First-principles data

[B3LYP-D4/C-PCM] third saddle point on the aqueous path for Zr-O bond breaking in Zr(OH)F2-OZr(OH)3 (cluster model for ZrO2) by HF and H3O⁺, 3 further explicit waters, etchant at 1 mol/L, its parts already together, a path on which the metal first binds the new group; at this point: Zr-O breaks: internuclear distance of the scissile Zr–O bond to the leaving group = 2.998 angstrom, magnitude of the imaginary vibrational frequency = 97 cm^-1
[B3LYP-D4/C-PCM] TS2 for Zr–O bond cleavage in Zr(OH)F2-OZr(OH)3 (ZrO2 cluster model) by aqueous HF2⁻, 3 further explicit waters, etchant at 1 mol/L, a path on which the metal first binds the new group; at this point: Zr-F forms, Zr-O breaks and H transfer: internuclear distance of the scissile Zr–O bond to the leaving group = 2.155 angstrom, magnitude of the imaginary vibrational frequency = 95 cm^-1, forming Zr–F bond distance = 3.089 angstrom, attack angle relative to the bond to the leaving group = 63 deg
[B3LYP-D4/C-PCM] the first intermediate in the aqueous cleavage of the Zr-O bond of Zr(OH)3-OZr(OH)3 (a cluster model of ZrO2) by oxalic acid, 3 further explicit waters, etchant at 1 mol/L, a path on which the metal first binds the new group; at this point: with the bond whole and a new group other than water on the metal: internuclear distance of the scissile Zr–O bond to the leaving group = 2.138 angstrom
[B3LYP-D4/C-PCM] the third transition state in the aqueous cleavage of the Zr-O bond of Zr(OH)3-OZr(OH)3 (a cluster model of ZrO2) by H2O2 (keeping its O-O bond), 3 further explicit waters, etchant at 1 mol/L, a path on which the metal first binds the new group; at this point: Zr-O forms, Zr-O breaks and H transfer: internuclear distance of the scissile Zr–O bond to the leaving group = 2.906 angstrom, magnitude of the imaginary vibrational frequency = 84 cm^-1, forming Zr–O bond distance = 2.315 angstrom, attack angle relative to the bond to the leaving group = 55 deg
[B3LYP-D4/C-PCM] the second transition state in the aqueous cleavage of the Zr-O bond of Zr(OSiH3)2(OH)-OSiH3 (a cluster model of a silicate of Zr) by F⁻, 3 further explicit waters, etchant at 1 mol/L, a path on which the metal first binds the new group; at this point: 2 H transfers: internuclear distance of the scissile Zr–O bond to the leaving group = 2.260 angstrom, magnitude of the imaginary vibrational frequency = 613 cm^-1
[B3LYP-D4/C-PCM] fourth intermediate in the aqueous cleavage of the Zr-O bond of Zr(OH)3-OSi(OH)3 (a cluster model of a silicate of Zr) by H2O2 (keeping its O-O bond), 3 further explicit waters, etchant at 1 mol/L, a path on which the metal first binds the new group; at this point: with the bond whole and a new group other than water on the metal: internuclear distance of the scissile Zr–O bond to the leaving group = 2.569 angstrom